Computed values

We ran r2SCAN meta-GGA on a neutral P vacancy in Y4AsP2 (P21/m) (28-atom cell) and found that its density of states within about 0.4 eV of the Fermi level is 0.620 states/eV per atom. We ran r2SCAN meta-GGA on tellurium incorporated on the antimony sublattice (site 3 of 3) in Ga7AsSb6 (Imm2, orthorhombic) (1/12 substitution) (remark: doubtful) and found that its substitution energy is 0.39 eV.